DFT results

PET-OMat-S (machine-learned potential) predicts that Nb<sub>2</sub>VCN<sub>2</sub>(001) (I4/mmm) (13.4 Å film) has a surface energy of 0.26 J/m2.
DFT (PBEsol) gives hafnium orthosilicate(100) (Pmn2<sub>1</sub>) (8.9 Å film) (remark: doubtful) a surface energy of 0.97 J/m2.
PBE+U gives ordered Zr<sub>0.5</sub>Ti<sub>0.5</sub>O<sub>2</sub>(001) (P2<sub>1</sub>) (10.3 Å film) a surface energy of 2.17 J/m2.
PET-MAD-S 1.6 (machine-learned potential) gives the (110) surface of CaGeN2 (I-42d) (3.8 Å film) a surface energy of 1.41 J/m2.
SevenNet-l3i5 (machine-learned potential) gives the (11-20) surface of hcp Fe (P63/mmc) (7.3 Å film) a surface energy of 2.29 J/m2. In experiments on Fe (δ, Im-3m), the mean surface energy is 2.08 J/m² (at the melting point).
PET-OMat-S (machine-learned potential) gives ordered Si<sub>1.5</sub>Ge<sub>0.5</sub>C(100) (I-4m2) (6.6 Å film) a surface energy of 1.25 J/m2.
DFT (PBEsol) gives ScInGa<sub>2</sub>O<sub>6</sub>(10-10) (P-3m1) (11.5 Å film) a surface energy of 1.03 J/m2.
DFT (PBEsol) gives ordered Sn<sub>0.5</sub>Ge<sub>0.5</sub>Te(110) (P4/mmm) (12.2 Å film) a surface energy of 0.19 J/m2.
DFT (PBEsol) predicts that Mo<sub>3</sub>Sn(0001) (P6<sub>3</sub>/mmc) (4.7 Å film) has a surface energy of 1.73 J/m2.
PET-OMat-S (machine-learned potential) predicts that ordered TiSi<sub>0.5</sub>Ge<sub>0.5</sub>(010) (C2/m) (5.4 Å film) has a surface energy of 1.57 J/m2.
DFT-LDA gives zinc-blende ZnS(110) (F-43m) (11.4 Å film) (remark: doubtful: it includes the strain energy of another functional's geometry) a surface energy of 0.66 J/m2.
DFT-LDA gives In<sub>2</sub>GaP<sub>3</sub>(100) (Imm2) (4.0 Å film) a surface energy of 0.69 J/m2.
r²SCAN+rVV10 predicts that nickel trialuminide(11-20) (R-3m) (5.7 Å film) (remark: doubtful: it includes the strain energy of another functional's geometry) has a surface energy of 1.56 J/m2.
PW91 gives hexagonal close-packed ruthenium metal(10-10) (14.0 Å film) (remark: doubtful: it includes the strain energy of another functional's geometry) a surface energy of 3.11 J/m2.
PBE+D3(BJ) gives the (11-20) surface of Ca2N (R-3m) (9.0 Å film) (remark: doubtful: it includes the strain energy of another functional's geometry) a surface energy of 1.01 J/m2.
PET-OMat-S+D3(BJ) (machine-learned potential) predicts that zinc-blende gallium(III) phosphide(110) (7.8 Å film) has a surface energy of 1.02 J/m2. In experiments on it, the surface energy is 1.9 J/m² (zinc-blende, (110) face).